Simulation summary

crystal, symmetry, system, method, remark, result
baddeleyite (ZrO2), -, "technetium replacing zirconium (TcZr), charge -3, spin 1, about C1 symmetry, nucleus: Zr with 7 O at 2.13 to 2.30 Å and 1 Tc at 2.71 Å, 2.71 Å from the atom with the most spin", HSE06, not checked against measurements; this charge is never the stable one; the ground state is unsure, ⁹¹Zr quadrupole coupling constant C_Q 27.5 MHz; EFG asymmetry parameter η 0.70
HfZrO4, "Pc, #7", "yttrium–hydrogen defect pair (Y_Zr–H_i), polar orthorhombic phase, Hf and Zr in alternate (001) planes, charge -1, spin 1/2, about C1 symmetry, nucleus: Zr with 7 O at 2.11 to 2.28 Å and 1 H at 2.50 Å, with the most spin", HSE06, not checked against measurements; this charge is never the stable one, ⁹¹Zr quadrupole coupling constant C_Q 29.4 MHz; EFG asymmetry parameter η 0.17
alpha-quartz SiO2, P3221, "Al on Si's site next to Zr on Si's site, charge 0, spin 1/2, about C1 symmetry, nucleus: Zr with 4 O at 1.90 to 2.03 Å, part of the defect, 2.03 Å from the atom with the most spin", HSE06, "HSE06, which gave the structure, may spread the hole too far", ⁹¹Zr quadrupole coupling constant C_Q -18.1 MHz; EFG asymmetry parameter η 0.74; Voronoi spin population of the atom -0.004 electrons; s-projected spin magnetization within the atom's PAW sphere -0.002 electrons; l = 1 component of the spin population in the atom's PAW sphere 0.002 electrons; integrated d spin density inside the atomic PAW sphere -0.009 electrons